- ScAuAg in P4/mmm, (110) surface, 5.0 Å film: r²SCAN average nearest-neighbor distance 2.821 angstrom, distance between the top and bottom atomic planes of the slab 2.484 angstrom, minimum nearest-neighbour distance 2.791 angstrom
- CsNaSb in I4/mmm, no. 139: HSE theoretical minimum vertical band gap 0.542 eV